Calculated properties

Crystal  Space group  Theory  Theoretical least direct gap [eV]
monoclinic Ba₃In₂P₄  C2/c  hybrid DFT (HSE06)  1.82
tetragonal Rb₂MnBr₄  I4/mmm  r2SCAN+U  4.22